First-principles data

According to r2SCAN-D4//ωB97X-D3(BJ), the gas-phase dissociative ionization e⁻ + GaMe → Ga + CH3⁺ + 2 e⁻ (remark: not checked against measurements) has a thermochemical threshold at 0 K of 12.65 eV.
According to CCSD(T)//ωB97X-D3(BJ), the gas-phase ion-pair formation e⁻ + TiI4 → TiI3⁺ + I⁻ + e⁻ (remark: not checked against measurements; some of this molecule's thresholds have a large triples correction) has a thermochemical threshold at 0 K of 7.67 eV.
According to PBE0-D3(BJ)//ωB97X-D3(BJ), the gas-phase dissociative ionization e⁻ + NHiPr → MeCH=NH + CH3⁺ + 2 e⁻ (parent molecule: isopropylaminyl radical) (remark: not checked against measurements) has a thermochemical threshold at 0 K of 10.82 eV.
At the B2GP-PLYP-D3(BJ)//ωB97X-D3(BJ) level, the dissociation of an isolated CHFI2 molecule into CHI2 and F⁻ upon capture of a free electron (remark: not checked against measurements) shows a thermochemical threshold at 0 K of 1.00 eV.
According to PBE0-D3(BJ)//ωB97X-D3(BJ), the dissociation of an isolated RhI3 molecule into RhI2 and I⁻ upon capture of a free electron (remark: not checked against measurements; the double hybrid and the other functionals disagree; a ground state's spin is unsure) has a thermochemical threshold at 0 K of -1.42 eV.
At the B2GP-PLYP-D3(BJ)//ωB97X-D3(BJ) level, the gas-phase dissociative electron attachment e⁻ + ReO3Me → ReO3⁻ + CH3 (remark: not checked against measurements) shows a thermochemical threshold at 0 K of 0.16 eV.
At the r2SCAN-D4//ωB97X-D3(BJ) level, the gas-phase dissociative electron attachment e⁻ + AlMe2(NHMe) → AlMe2⁻ + NHMe (remark: not checked against measurements) shows a thermochemical threshold at 0 K of 3.35 eV.
At the PBE0-D3(BJ)//ωB97X-D3(BJ) level, dissociative electron attachment to gas-phase CH2FCF2 producing CF2⁻ and CH2F (parent molecule: 1,1,2-trifluoroethyl radical) (remark: not checked against measurements) shows a thermochemical threshold at 0 K of 2.30 eV.
At the CCSD(T)//ωB97X-D3(BJ) level, Cu(NH2)⁻ formation by electron attachment to gas-phase CuCl(NH2) with loss of a neutral chlorine atom (remark: not checked against measurements) shows a thermochemical threshold at 0 K of 2.70 eV.
At the B2GP-PLYP-D3(BJ)//ωB97X-D3(BJ) level, the gas-phase dissociative ionization e⁻ + SiMe(NH2) → Si(NH2)⁺ + CH3 + 2 e⁻ (remark: not checked against measurements) shows a thermochemical threshold at 0 K of 9.81 eV.
At the ωB97M-V//ωB97X-D3(BJ) level, the gas-phase dissociative electron attachment e⁻ + V(SH)2 → V(SH) + SH⁻ (remark: not checked against measurements) shows a thermochemical threshold at 0 K of 1.16 eV.
At the B2GP-PLYP-D3(BJ)//ωB97X-D3(BJ) level, the gas-phase ion-pair formation e⁻ + LaCl2(NMe2) → LaCl(NMe2)⁺ + Cl⁻ + e⁻ (remark: not checked against measurements) shows a thermochemical threshold at 0 K of 7.00 eV.